DFT results

Calculations on the iron vanadium chloride Fe2VCl8 (space group #12) with r2SCAN+U+rVV10 yield a ΔEf of -1.17 eV atom⁻¹.
With r2SCAN+rVV10, we obtain for the cesium copper chloride CsCuCl6 (space group #2) a ΔEf of -0.95 eV atom⁻¹.
With DFT (r2SCAN), we obtain for the Co-Pt compound Co3Pt (space group #44) a ΔEf of -0.04 eV atom⁻¹.
Calculations on the Ca-La-Ni-Ga compound Ca2LaNi4Ga2 (space group #12) with DFT (r2SCAN) yield a ΔEf of -0.41 eV atom⁻¹.
With r2SCAN+rVV10, we obtain for the lead sulfide PbS (space group #11) a ΔEf of -0.57 eV atom⁻¹. In the lab, PbS (Fm-3m) shows a formation enthalpy of -100.4 kJ/mol (298 K).
Calculations on the dysprosium copper sulfide DyCuS2 (space group #62) with DFT (r2SCAN) yield a ΔEf of -1.61 eV atom⁻¹.
Calculations on the Nb-Co-Ga-Bi compound Nb2Co2GaBi (space group #122) with DFT (r2SCAN) yield a ΔEf of -0.17 eV atom⁻¹.
Calculations on the cesium rubidium strontium bromide Cs2Rb3SrBr6 (space group #12) with r2SCAN+rVV10 yield a ΔEf of -1.91 eV atom⁻¹.
Calculations on KZn(O2)Cl3 (space group #14) with r2SCAN+rVV10 yield a ΔEf of -1.28 eV atom⁻¹.
Calculations on C7H10N2O6 (space group #4) with r2SCAN+rVV10 yield a ΔEf of -0.58 eV atom⁻¹.
With r2SCAN+rVV10, we obtain for the potassium sodium iodide KNa5I6 (space group #12) a ΔEf of -1.50 eV atom⁻¹.
Calculations on the thorium cobalt carbide ThCoC2 (space group #38) with DFT (r2SCAN) yield a ΔEf of -0.33 eV atom⁻¹.
Calculations on Ra2NiNpO6 (space group Fm-3m) with r2SCAN+U yield a ΔEf of -2.78 eV atom⁻¹.
Calculations on Ga3AsTeSe2 (space group Cm) with r2SCAN+rVV10 yield a ΔEf of -0.53 eV atom⁻¹.
With r2SCAN+rVV10, we obtain for SrTeSe2 (space group #36) a ΔEf of -1.15 eV atom⁻¹.
With DFT (r2SCAN), we obtain for the Mn-Rh-Ir compound MnRh12Ir3 (space group #123) a ΔEf of -0.06 eV atom⁻¹.
With DFT (r2SCAN), we obtain for the sodium bismuth copper fluoride Na2BiCuF8 (space group #2) a ΔEf of -2.38 eV atom⁻¹.
Calculations on LiCaBiF6 (space group P-31c) with DFT (r2SCAN) yield a ΔEf of -3.20 eV atom⁻¹.
Calculations on the barium silver arsenide Ba3Ag4As4 (space group #71) with r2SCAN+rVV10 yield a ΔEf of -0.76 eV atom⁻¹.
Calculations on the titanium vanadium oxide TiV3O8 (space group #1) with r2SCAN+U yield a ΔEf of -2.65 eV atom⁻¹.
Calculations on MnCo4Ga5 (space group P4/mmm) with DFT (r2SCAN) yield a ΔEf of -0.18 eV atom⁻¹.
Calculations on V12Ni (space group R-3m) with DFT (r2SCAN) yield a ΔEf of 0.05 eV atom⁻¹.
Calculations on the cobalt palladium antimonide CoPdSb6 (space group #12) with r2SCAN+rVV10 yield a ΔEf of -0.18 eV atom⁻¹.
With DFT (r2SCAN), we obtain for the Hf-Sn compound HfSn2 (space group #180) a ΔEf of -0.26 eV atom⁻¹.